hybrid DFT (HSE06) run on LaSc3O6 (space group P3m1) finished: theoretical energy band gap = 4.93 eV
DFT (PBEsol) run on MoSiC2 (space group P63mc), +1% uniaxial strain along [0001] finished: cell length a = 3.081 angstrom, unit cell dimension c = 11.24 angstrom, mass per unit volume = 5.324 g/cm3, mean nearest-neighbour distance = 1.932 angstrom, shortest C–X distance (X in the first shell) = 1.873 angstrom, d_max from C to its first coordination shell = 2.105 angstrom
DFT (PBEsol) run on WMoS4, 2D form finished: theoretical minimum direct band gap = 1.708 eV
DFT (PBEsol) run on CuAu-ordered GaAlN2 (space group P-4m2), -3% [001] uniaxial strain finished: volume per atom = 10.8 Å³/atom
HSE06@PBE run on Ca3NP (space group Pm-3m) finished: theoretical minimum direct band gap = 1.873 eV
DFT (PBE) run on ScGe2TaO8 (space group I-4) finished: formation enthalpy = -2.36 eV atom⁻¹
rSCAN run on SrAl2TiO6 (space group R32) finished: me* = 1.51 m_0
AM05 run on Li6CoMnN4 (space group I222) (remark: doubtful: it includes the strain energy of another functional's geometry) finished: formation enthalpy = -0.45 eV atom⁻¹
DFT (r2SCAN) run on Zr2TiPtSi4 (space group Pm), -2% (001) biaxial strain finished: N(E) within ~0.2 eV of EF = 0.432 states/eV per atom, E_strain = 10.20 meV/atom, average of the two in-plane principal stresses (tension taken as positive) = -4.668 GPa
PET-OMAD-S (machine-learned potential) run on Hf2Ta5N7 (space group C2/m) finished: formation enthalpy = -1.34 eV atom⁻¹
DFT (PBEsol) run on zinc-blende BP (space group F-43m) finished: formation enthalpy = -0.44 eV atom⁻¹; vs experimental value: formation enthalpy = -27.6 kcal/mol, or -0.598 eV/atom (cubic, 298 K)
rSCAN run on Zn6SSe5 (space group Cm) finished: mh* (harmonic average over directions) = 0.297 m_0
PET-OMat-S (machine-learned potential) run on CuGaSSe (space group Cc), -0.75% (001) biaxial strain finished: softest optical mode frequency at q = 0 (negative if unstable) = 67.16 cm-1
HSE06@PBE run on Ge2STe (space group Cm), -1% (100) biaxial strain finished: theoretical minimum direct band gap = 0.807 eV
DFT (PBEsol) run on Ti2NbVN4 (space group R3m), +3% biaxial strain in the (10-10) plane, other dimensions held finished: theoretical energy band gap = 0.00 eV
DFT (LDA) run on WSeTe (space group P-3m1) finished: theoretical energy band gap = 0.51 eV
LAK run on Ta2CP (space group P6_3/mmc) finished: volume per atom = 13.8 Å³/atom
MACE-MPA-0 (machine-learned potential) run on Hf2GeSiO8 (space group I-4), +3% biaxial strain in the (110) plane finished: volume per atom = 10.6 Å³/atom
DFT (PBEsol) run on TaNbAsP (space group Imm2), at 7.5 GPa finished: N(E) within ~0.2 eV of EF = 0.152 states/eV per atom
SevenNet-l3i5 (machine-learned potential) run on Ga2Al2GeO8 (space group Cm) finished: softest optical mode frequency at q = 0 (negative if unstable) = 115.7 cm-1
DFT (PBE) run on Ti2Cr2AlN3 (space group P6_3mc), -3% (0001) biaxial strain finished: cell length a = 2.895 angstrom, unit cell dimension c = 22.96 angstrom, mass per unit volume = 5.353 g/cm3, mean nearest-neighbour distance = 2.109 angstrom, shortest Al–X distance (X in the first shell) = 2.731 angstrom, d_max from Al to its first coordination shell = 2.895 angstrom
MACE-MPA-0+D3(BJ) (machine-learned potential) run on YIn2AlN4 (space group I4/mmm), P = 8 GPa finished: softest optical mode frequency at q = 0 (negative if unstable) = -308.1 cm-1
DFT (PBEsol) run on ZrNbFe2 (space group Amm2) finished: volume per atom = 14.7 Å³/atom
DFT (PBE) run on Pt3Au (space group Pm-3m) finished: N(E) within ~0.2 eV of EF = 1.096 states/eV per atom
PW91 run on Ga2AlN3 (space group P6_3mc) (remark: doubtful: it includes the strain energy of another functional's geometry) finished: formation enthalpy = -0.71 eV atom⁻¹
rigid-ion Morse (force field) run on Mg2ZnO3 (space group Immm) finished: volume per atom = 9.4 Å³/atom
PET-OMat-S (machine-learned potential) run on InAlO3 (space group P6_3/mmc) finished: softest optical mode frequency at q = 0 (negative if unstable) = 91.32 cm-1
DFT (r2SCAN) run on Zr2TaNbN4 (space group Pmm2), +2% (001) biaxial strain finished: volume per atom = 11.6 Å³/atom
DFT (PBEsol) run on ScSbSeTe2, 2D form, -1.2% equibiaxial in-plane strain (remark: doubtful) finished: ionization potential (IP) = 5.64 eV
DFT (PBEsol) run on Na9Ga4 (space group Cmcm), +1% (001) biaxial strain finished: theoretical energy band gap = 0.00 eV
DFT (PBE) run on Pb3C2Ge (space group C222_1) finished: formation enthalpy = 1.12 eV atom⁻¹
DFT (PBE) run on Nb5Mn5Si6 (space group P31m) finished: magnetic moment = 0.58 Bohr magnetons per atom